DFT results

- Li2BaGeO4 (100) [#121], 13.4 Å thick film: HSE06 calculated lowest direct bandgap 4.534 eV
- InGaSSe [#8], ultrathin sheet, 3 ML: r2SCAN+D4 calculated lowest direct bandgap 2.207 eV
- LiTaO2 (11-20) [#194], 7.2 Å thick film: r2SCAN calculated lowest direct bandgap 0.262 eV
- HgZn4S2Te3 (010) [#8], 4.1 Å thick film: HSE06 calculated lowest direct bandgap 3.109 eV